compound; space group; case; functional; net spin on the atom (in its Voronoi cell) [electrons]
zinc-blende InP; F-43m; C on P's site next to P on In's site, charge 0, spin 1/2, about Cs symmetry, nucleus: In with 4 P at 2.56 to 2.58 Å, 2.58 Å from the atom with the most spin; PBEsol on HSE06 geometries; 0.036